formula & symmetry & system & theory & remark & result \\
\hline
reaction [Fe(H₂O)₆]³⁺ + C₅HF₆O₂⁻ ⇌ [Fe(C₅HF₆O₂)(H₂O)₄]²⁺ + 2 H₂O in aqueous solution & - & ligand, in any protonation state: hexafluoroacetylacetonate & PBE0-D3(BJ)/SMD//B3LYP-D4 with no outer waters & the same calculation in ωB97M-V/SMD missed its lab check; the method's mean absolute error on like measurements is 8.8 log units & log10 of the binding constant at 25 °C 13.0 \\
a-SiO₂ slab with 4.1 surface OH per nm² & - & reaction [CHO2]* + Ru(EtCp)2 → EtCp* + [CHO2]Ru(EtCp) (Ru(EtCp)2 = bis(ethylcyclopentadienyl)ruthenium) at a full inhibitor layer of HCOOH (bound by HCOOH + OH* → CHO2* + H2O; 4.1 per nm²), less one molecule per cell,, surface cell area 1.45 nm² & rev-vdW-DF2//r2SCAN+rVV10 & not checked against measurements; from a constrained structure, not a true saddle; one patch of a glass that a learned potential made; the constraint may raise the top; the slab has a lower form & transition-state energy (relative to the separated reactants) 2.67 eV; activation barrier (from the adsorbed state) 3.42 eV \\
Σ21 (111) twist grain boundary in diamond-cubic Si & - & - & r2SCAN & not checked against measurements & grain boundary energy 0.607 J/m²; excess volume per area 0.16 Å \\
a-HfO₂ slab with 6.7 surface OH per nm² & - & reaction Hf(NMe2)4 → HfC8H24N4(H)* (in which the surface's O-H bond parts, with what it took from the surface in brackets; Hf(NMe2)4 = tetrakis(dimethylamido)hafnium) at a full inhibitor layer of methanethiol (bound by MeSH + OH* → CH3S* + H2O; 3.3 per nm²), 1.19 nm² supercell, gas pressure 10 Pa & transition-state theory on HSE06-D3(BJ)//r2SCAN+rVV10 & not checked against measurements; from a constrained structure, not a true saddle; one patch of a glass that a learned potential made; the product can fall back, so it assumes a further step that takes 1 s; with estimated vibrations & log10 of the net rate per site in s⁻¹, ignoring competing reactions (150 °C) -1.2; log10 of the net rate per site in s⁻¹, ignoring competing reactions (250 °C) -5.0; log10 of the net rate per site in s⁻¹, ignoring competing reactions (350 °C) -7.5 \\
gas-phase EI fragmentation pathway ZnHBr + e⁻ → ZnBr + H⁺ + 2e⁻ & - & - & B2GP-PLYP-D3(BJ)//ωB97X-D3(BJ) & not checked against measurements & thermochemical threshold energy at 0 K 16.80 eV \\
Cr on S's site in free-standing monolayer 2H-MoS2 & - & - & rev-vdW-DF2 & such values missed their lab check & transition level above valence band (+1/0) 0.21 eV; transition level below conduction band (+1/0) 1.52 eV; transition level relative to the vacuum level (+1/0) -5.95 eV; transition level above valence band (0/-1) 1.24 eV; transition level below conduction band (0/-1) 0.49 eV; transition level relative to the vacuum level (0/-1) -4.92 eV \\
the gas-phase reaction Mo(CH2CHCH2)Cp(CO)2 → MoCp(CO)2 + CH2CHCH2 & - & - & rev-vdW-DF2//PBE0-D3(BJ) & not checked against measurements; a ground state's spin is unsure & reaction enthalpy at 298 K 333.1 kJ/mol \\
amorphous InGaZnO_x (In/Ga/Zn molar ratio 2/1/3) & - & O atom (bonded to 4 In; 3.93 Å from the defect) at an O vacancy (charge 0; the missing O was bonded to 1 In, 1 Ga and 2 Zn; nearest metals Ga at 1.7 Å, In at 1.9 Å, Zn at 2.0 Å, Zn at 2.6 Å and Ga at 2.8 Å) & r2SCAN & such values missed their lab check; a learned potential made the glass; it may ionize in a larger cell & quadrupole coupling C_Q of ¹⁷O -1.38 MHz; field-gradient asymmetry η 0.68 \\
electron-impact dissociative attachment of SnH₂ gas forming SnH and H⁻ & - & - & PBE0-D3(BJ)//ωB97X-D3(BJ) & not checked against measurements & thermochemical threshold energy at 0 K 1.91 eV \\
transition state of the gas-phase oxidative addition Ru(cymene) + NH3 → RuH(cymene)(NH2) & - & singlet path; cymene: p-cymene & ωB97X-D3(BJ) & - & magnitude of the imaginary frequency 1200 cm-1; total Hirshfeld charge on the first reactant's atoms 0.08 e \\
shorted MIM capacitor with a wurtzite AlN(0001) dielectric and Nb(110) electrodes & - & single-domain film of 8 cation layers, sharp interfaces, bcc Nb electrodes strained to the film lattice & PBEsol on r2SCAN+rVV10 geometries & not checked against measurements & out-of-plane electric field in the film (negative if it opposes the polarization) 2.6 MV/cm \\
Rh(CH₂CHCH₂)₃ on the (111) surface of rhodium precovered with 10.2 oxygen atoms per nm² & - & supercell area of 1.57 nm² & rev-vdW-DF2 & - & shortest bond from adsorbate C to surface Rh 2.20 Å; longest Rh-C bond length within the adsorbate 2.38 Å; longest C-C bond length within the adsorbate 1.45 Å \\
the reaction Ta(NH2)Br5* → Ta(NH)Br5* + H* on N-terminated ε-TaN(10-11) & - & - & optB88-vdW//rev-vdW-DF2 & the same calculation in rev-vdW-DF2 missed its lab check; a lower path, on which other bonds change too, may exist; the barrier may be far too high, as the path may not begin at the reactant's lowest pose & activation barrier from the adsorbed reactant 0.78 eV \\
gaseous WCl5(SMe2)⁺ & - & cation of: pentachloro(dimethyl sulfide)tungsten & ωB97M-V//ωB97X-D3(BJ) & - & ground-state spin multiplicity 1 \\
2H-MoTe₂ (P63/mmc) with 12.5% of the Mo atoms replaced by Ta (1.6×10²¹ cm⁻³) & - & bulk layered crystal, periodic array of neutral dopants, at the undoped r2SCAN+rVV10 lattice, site symmetry -6m2 & r2SCAN+rVV10 & not checked against measurements; the moment in the relaxation may come from a coarse k-mesh & magnetic moment per dopant 0.24 μB \\
gaseous SiH(OMe)⁻ & - & doublet, anion of: hydrido(methoxo)silicon & ωB97X-D3(BJ) & - & Si-H distance (center to ligand) 1.562 Å; Si-O distance 1.741 Å; H-Si-O angle 96 degrees \\
Heusler Au₂ZrIn & Fm3̄m, #225 & cell and coordinates from the r²SCAN meta-GGA & r2SCAN & - & mean Fermi velocity 8.38 ×10⁵ m/s \\
tantalum replacing one molybdenum atom 1.2 Å beneath the silicon-terminated (101̄1) face of hexagonal MoSi₂ & - & - & r2SCAN+rVV10 on rescaled rev-vdW-DF2 geometries & the same calculation in rev-vdW-DF2 missed its lab check on pure metals & substitution energy (Ta taken from solid Ta, Mo returned to solid Mo) 0.16 eV; segregation energy (from the like site 4.6 Å deep, negative if this site is favored) 0.07 eV \\
neutral Al atom interacting with a neutral Ir atom in vacuum & - & lowest state found, φ defined by V(r) = (Z_1Z_2e²/4πε_0r)φ(r) & scalar-relativistic r2SCAN & not checked against measurements & screening function (0.25 Å apart) 0.163; screening function (0.3 Å apart) 0.125; screening function (0.35 Å apart) 0.0977; screening function (0.4 Å apart) 0.0779; screening function (0.45 Å apart) 0.0624; screening function (0.5 Å apart) 0.0501 \\
Ge dangling bond (Ge_3≡Ge•) with added F near the Al₂O₃/Ge(001) interface & - & bottom interface Ge(001)/Al₂O₃, no. 2, 0.5 Å on the Ge side & HSE06 & one site in one model; the site was built around H, so may be tight; a lower structure may be missing; the defect moves or rebonds away from this site; not checked against measurements & passivation reaction energy (negative if exothermic) exchanging atoms with F2 molecules (Fermi level at mid-gap of Ge) -3.28 eV; passivation reaction energy (negative if exothermic) from HF, releasing 1/2 H2 (Fermi level at mid-gap of Ge) -0.37 eV \\
gaseous BHBr2 & - & name: dibromoborane & binary-encounter-Bethe (BEB) theory on Hartree-Fock orbitals with an ωB97M-V threshold & not checked against measurements & peak total electron-impact ionization cross section 9.78 Å²; electron energy at the peak of the ionization cross section 64 eV \\
HfZrO₄ & Pc, #7 & diffusion of interstitial Ag, an ordered alloy, path: the lowest for long-range travel along one line, charge +1 & HSE06 & not checked against measurements & migration barrier 1.28 eV \\
ZnO (wurtzite, [V_O] = 4.17% of O sites, uncompensated) & - & mechanically free, Zn₄₈O₄₆ cell, lowest of the unconstrained pathways found for reversing the polarization of 48 formula units & HSE06 on r2SCAN+rVV10 geometries & not checked against measurements & switching barrier 52.5 meV per formula unit \\
neutral V atom interacting with a neutral Os atom in vacuum & - & pair energy minus the sum of the isolated-atom energies, lowest state found & scalar-relativistic r2SCAN & not checked against measurements & interaction energy (0.7 Å apart) 674.9 eV; interaction energy (0.8 Å apart) 378.8 eV; interaction energy (0.9 Å apart) 217.0 eV \\
Pd₂Al₃ & P3̄m1, #164 & Pd-on-Al antisite, Al 2d site & PBEsol + dilute-defect thermodynamics & not checked against measurements & effective formation energy at low temperature (stoichiometric crystal) 2.31 eV \\
Pd adatom on a free-standing 1H-WSe₂ monolayer containing a single top-layer Se vacancy & - & initial adsorption site, atom arriving from below & r2SCAN+rVV10 & - & Bader charge of Pd 0.06 e; Hirshfeld moment of Pd 0.00 μB; net spin moment 0 μB; shortest Pd-Se distance 2.42 Å; shortest Pd-W distance 2.91 Å \\
Zr(NMe2)4 adsorbed on bare NiSi(010), in the setting Pnma, whose b is the shortest axis & - & coverage 0.44 per nm², intact & r2SCAN+rVV10 & partly dissociated, with a bond stretched by over 18%; the thin slab distorts; the surface is metastable, as it has a lower form & net Bader charge on the adsorbate -0.35 e; work function change on adsorption -0.98 eV \\
amorphous InGaZnO₄ (a-InGaZnO₄) & - & O atom (bonded to 1 In, 2 Ga and 1 Zn at 1.86 to 2.22 Å), defect-free, melt-quenched sample 3 & LAK on r2SCAN geometries & such values missed their lab check; a learned potential made the glass & quadrupole coupling C_Q of ¹⁷O 1.74 MHz \\
model native oxide of W: a-WO₃, 4.1 OH nm⁻² & - & reaction O-H* + HfI4 → O-HfI3* + HI, surface cell area 1.46 nm² & r2SCAN+rVV10 & not checked against measurements; one patch of a glass that a learned potential made & reaction energy (from the separated reactants to the adsorbed products) -1.22 eV; reaction energy (from the separated reactants to the separated products) -0.83 eV; desorption energy of the gaseous product 0.39 eV \\
sinoite (Si₂N₂O) & - & Ti on the Si site, charge -2, spin 1, about C1 symmetry, nucleus: Si with 3 N at 1.64 to 1.76 Å and 1 O at 1.65 Å, 2.98 Å from the atom with the most spin, mean of 2 alike & PBEsol on HSE06 geometries & this charge is never the stable one; the ground state is unsure & net spin on the atom (in its Voronoi cell) 0.026 electrons \\
the aqueous equilibrium [Ru(H2O)6]³⁺ + C7H3NO4²⁻ ⇌ [Ru(C7H3NO4)(H2O)3]⁺ + 3 H2O & - & ligand, in any protonation state: dipicolinate & r2SCAN-D4/SMD//B3LYP-D4 with no outer waters & the same calculation in ωB97M-V/SMD missed its lab check; the method's mean absolute error on like measurements is 8.8 log units & log10 of the binding constant at 25 °C 41.0 \\
lone lithium atom on a free-standing one-layer GaSe membrane with one missing Se atom in the top face & - & adatom arriving from the upper side, at its relaxed position, 63-atom periodic layer & r2SCAN+rVV10 & - & highest filled level relative to the vacuum (on the atom's side) -4.56 eV; lowest empty level relative to the vacuum (on the atom's side) -3.99 eV \\